| crystal | space group | theory | result |
|---|---|---|---|
| PdNa3As3 | C2/m | DFT (r2SCAN) | minimum As–As interatomic distance 2.45 Å; first-neighbor distance r(Pd–As) 2.55 Å; first-neighbor distance r(Na–As) 2.95 Å |
| Co2KRbBr6 | C2/c | r2SCAN+U+rVV10 | first-neighbor distance r(Co–Br) 2.37 Å; first-neighbor distance r(K–Br) 3.13 Å; first-neighbor distance r(Rb–Br) 3.41 Å |
| GaSc | P4/mmm | DFT (r2SCAN) | first-neighbor distance r(Sc–Ga) 2.93 Å |
| Ce2SiS5 | P21/c | DFT (r2SCAN) | first-neighbor distance r(Si–S) 2.11 Å; first-neighbor distance r(Ce–S) 2.82 Å |
| Mg3RuZn8 | P3m1 | DFT (r2SCAN) | minimum Zn–Zn interatomic distance 2.44 Å; first-neighbor distance r(Mg–Zn) 2.77 Å; first-neighbor distance r(Ru–Zn) 2.78 Å |
| Pm2P3N7 | C2/c | DFT (r2SCAN) | first-neighbor distance r(P–N) 1.58 Å; first-neighbor distance r(Pm–N) 2.41 Å |
| InAu6Ag | Amm2 | DFT (r2SCAN) | first-neighbor distance r(Ag–Au) 2.89 Å; first-neighbor distance r(Au–In) 2.91 Å |
| TbP5O14 | P21/c | DFT (r2SCAN) | first-neighbor distance r(P–O) 1.46 Å; first-neighbor distance r(Tb–O) 2.32 Å |